Computed values

VSnS4 [P2/m] by r2SCAN → average DOS within approximately ±0.2 eV of the Fermi level 0.458 states/eV per atom, spin polarization near the Fermi level 73.29 %, maximum local spin moment 1.096 Bohr magnetons
(110) molybdenum surface [Im-3m], 13.4 Å slab by PBE+rVV10L → average DOS within approximately ±0.2 eV of the Fermi level 0.826 states/eV per atom
TiNiSi4 [R-3m], (11-20) surface, 5.5 Å film by PBEsol → average DOS within approximately ±0.2 eV of the Fermi level 0.590 states/eV per atom
CaCd3, (111) film, about 13 Å thick, with Bi for the outermost Ca by r2SCAN+D4 (remark: doubtful) → average DOS within approximately ±0.2 eV of the Fermi level 0.507 states/eV per atom
ZrNiAl [P-62m], (10-10) surface, 6.0 Å film by PBE → average DOS within approximately ±0.2 eV of the Fermi level 0.944 states/eV per atom
(010) SrGa2Al2 surface [C2/m], 8.8 Å slab by PBE (remark: doubtful) → average DOS within approximately ±0.2 eV of the Fermi level 0.436 states/eV per atom
ThCo2As2, (100) film, about 8 Å thick (on the ordered crystal's own axes), with Ru for the outermost Co by r2SCAN → average DOS within approximately ±0.2 eV of the Fermi level 0.543 states/eV per atom, spin polarization near the Fermi level 20.60 %, maximum local spin moment 0.824 Bohr magnetons
(001) FeB-type titanium monoboride surface, 6.7 Å slab by LDA → average DOS within approximately ±0.2 eV of the Fermi level 0.810 states/eV per atom
Pt2Ga3 [P-3m1] by optB88-vdW → average DOS within approximately ±0.2 eV of the Fermi level 0.223 states/eV per atom
ZrTiSe4 [P2/m] by PBE+D3(BJ) → average DOS within approximately ±0.2 eV of the Fermi level 0.214 states/eV per atom
ordered FeSe0.5Te0.5 [P4/nmm], 2D sheet, 1 monolayer by PBE+D3(BJ) (remark: doubtful) → average DOS within approximately ±0.2 eV of the Fermi level 0.405 states/eV per atom, spin polarization near the Fermi level -22.08 %
Mn2Fe3, (100) slab, t_film ≈ 10 Å, surface ∥ parent {211}_cubic, outermost Mn → Cr by PW91 (remark: doubtful) → average DOS within approximately ±0.2 eV of the Fermi level 1.552 states/eV per atom
(100) VNbSe4 surface [Cmmm], 17.3 Å slab by PBEsol → average DOS within approximately ±0.2 eV of the Fermi level 0.727 states/eV per atom, spin polarization near the Fermi level 3.20 %, maximum local spin moment 0.760 Bohr magnetons
ordered TaS0.5Se1.5 [Pm] by PBE+D3(BJ) → average DOS within approximately ±0.2 eV of the Fermi level 0.702 states/eV per atom
Ba-122 (Ba122), (101) slab, 11.4 Å slab by r2SCAN+rVV10 (remark: doubtful) → average DOS within approximately ±0.2 eV of the Fermi level 1.007 states/eV per atom
VTiCN [R3m], (11-20) surface, 4.4 Å film by LDA → average DOS within approximately ±0.2 eV of the Fermi level 0.506 states/eV per atom
(010) Ta2NbC3 surface [Immm], 9.0 Å slab by PBE → average DOS within approximately ±0.2 eV of the Fermi level 0.293 states/eV per atom
HfSnS4 [C2/m] by PBE → average DOS within approximately ±0.2 eV of the Fermi level 0.083 states/eV per atom
Zr4CN3 [R-3m] by PBE → average DOS within approximately ±0.2 eV of the Fermi level 0.316 states/eV per atom
(110) B2 VMn surface, 10.2 Å slab by PBEsol (remark: doubtful) → average DOS within approximately ±0.2 eV of the Fermi level 0.937 states/eV per atom
V2CB, (110) film, about 8 Å thick ({100} on the underlying cubic axes), with Cr for the outermost V by PBE → average DOS within approximately ±0.2 eV of the Fermi level 0.703 states/eV per atom, spin polarization near the Fermi level 3.35 %
BaZrTe6 [Amm2] by r2SCAN → average DOS within approximately ±0.2 eV of the Fermi level 0.350 states/eV per atom
(100) gamma-TiCu surface, 6.3 Å slab by PBEsol → average DOS within approximately ±0.2 eV of the Fermi level 1.097 states/eV per atom
(0001) 4H-copper surface [P6_3/mmc], 14.5 Å slab by MS2 → average DOS within approximately ±0.2 eV of the Fermi level 0.330 states/eV per atom
WTiSi2 [P-6m2] by LDA → average DOS within approximately ±0.2 eV of the Fermi level 0.436 states/eV per atom, average v_F 4.409 10⁵ m/s
CoPdGeSi [P21], (100) surface, 14.1 Å film by PBEsol → average DOS within approximately ±0.2 eV of the Fermi level 0.534 states/eV per atom
(100) NbTiO4 surface [Cmmm], 13.2 Å slab by PBEsol → average DOS within approximately ±0.2 eV of the Fermi level 0.485 states/eV per atom
Heusler VMn2Al [Fm-3m], (110) surface, 6.1 Å film by PBEsol (remark: doubtful) → average DOS within approximately ±0.2 eV of the Fermi level 0.953 states/eV per atom, spin polarization near the Fermi level -22.45 %, maximum local spin moment 2.340 Bohr magnetons
B2 NiAl [Pm-3m], (110) surface, 4.1 Å film by PBEsol → average DOS within approximately ±0.2 eV of the Fermi level 0.740 states/eV per atom
ordered W0.5Mo0.5GeSi [P4mm] by LDA → average DOS within approximately ±0.2 eV of the Fermi level 0.163 states/eV per atom
hafnium monosilicide [P6_3/mmc] by PBE → average DOS within approximately ±0.2 eV of the Fermi level 0.327 states/eV per atom
(110) Ti2MoAl surface [Fm-3m], 6.7 Å slab by PBE → average DOS within approximately ±0.2 eV of the Fermi level 1.121 states/eV per atom